First-principles data

Q: What does r2SCAN give for monoclinic PbCd3Se4 [Cm, monoclinic]?
A: The mean distance from Se to its 3 nearest neighbours is 2.689 Å.

Q: What does r2SCAN give for Sn6S2SeTe3 [C2/m]?
A: The energy of formation is -0.3 eV per atom.